Simulation summary

DFT (r2SCAN) gives Sr4N2BrCl in P2/m a distance to the next valence band of 0.00 eV.
r2SCAN+rVV10 gives tristrontium diphosphide in P$\bar{3}$m1, #164 a distance to the next valence band of 0.90 eV.
r2SCAN+rVV10 predicts that Rb3SbSe4 in Pnma has a distance to the next valence band of 0.00 eV.
DFT (r2SCAN) gives NaCu$_3$Te$_2$ in R$\bar{3}$m, #166 a distance to the next valence band of 0.00 eV.
r2SCAN+rVV10 gives FrSmZnSe3 in Cmcm a distance to the next valence band of 0.00 eV.
r2SCAN+rVV10 gives K2SeS2 in Cmc21 a distance to the next valence band of 0.20 eV.
DFT (r2SCAN) gives K$_2$PbIn$_2$O$_6$ in C2/m, #12 a distance to the next valence band of 0.00 eV.
DFT (r2SCAN) gives ZrTe3O8 in Ia-3 a distance to the next valence band of 0.00 eV.
DFT (r2SCAN) gives NaLiGeF6 in P312 a distance to the next valence band of 0.00 eV.
r2SCAN+rVV10 predicts that LiPaI$_6$ in C2, #5 has a distance to the next valence band of 0.11 eV.
DFT (r2SCAN) gives YNbO$_2$(TeO$_3$)$_2$ in Cmce, #64 a distance to the next valence band of 0.00 eV.
DFT (r2SCAN) predicts that Sr2CaO3 in Fddd has a distance to the next valence band of 0.00 eV.
DFT (r2SCAN) predicts that Ca$_3$Al$_3$N$_5$ in P$\bar{1}$, #2 has a distance to the next valence band of 0.16 eV.
r2SCAN+rVV10 gives C6H9NO4 in P212121 a distance to the next valence band of 0.00 eV.
r2SCAN+rVV10 predicts that Li$_4$HgSb$_2$ in R$\bar{3}$m, #166 has a distance to the next valence band of 0.00 eV.
r2SCAN+rVV10 predicts that NaAg$_2$AsCl$_6$ in R3, #146 has a distance to the next valence band of 0.00 eV.
DFT (r2SCAN) predicts that NaLi$_3$GeO$_4$ in I4$_1$/a, #88 has a distance to the next valence band of 0.00 eV.
r2SCAN+rVV10 predicts that Fr$_2$AgAsI$_6$ in Fm$\bar{3}$m, #225 has a distance to the next valence band of 0.41 eV.
r2SCAN+rVV10 predicts that C$_{12}$H$_{13}$F$_3$N$_2$O$_4$ in P2$_1$, #4 has a distance to the next valence band of 0.00 eV.
r2SCAN+rVV10 predicts that RbS3 in P-1 has a distance to the next valence band of 0.67 eV.
r2SCAN+rVV10 gives RbGaZrCl$_6$ in P$\bar{3}$1c, #163 a distance to the next valence band of 0.00 eV.
DFT (r2SCAN) gives cubic double perovskite Ba$_2$ScTaO$_6$ a distance to the next valence band of 0.00 eV.
DFT (r2SCAN) gives low-temperature LiGaSi$_2$O$_6$ clinopyroxene a distance to the next valence band of 0.00 eV.
r2SCAN+rVV10 predicts that NaLi$_2$AsSe$_4$ in I$\bar{4}$2m, #121 has a distance to the next valence band of 0.10 eV.